Simulation summary

| crystal | space group | theory | surface energy of the most stable facet and termination [J m-2] | work function Φ for the most stable facet and termination [eV] |
|---|---|---|---|---|
| MoSc | P4/nmm, tetragonal | DFT-r2SCAN | 0.82 | 2.91 |
| N5ScTi4 | Immm, orthorhombic | DFT-r2SCAN | 1.45 | 2.61 |
| Ni2Y5 | C2/c, monoclinic | DFT-r2SCAN | 1.08 | 2.98 |
| BaPtIn6 | P4/mmm | DFT-r2SCAN | 0.64 | 3.93 |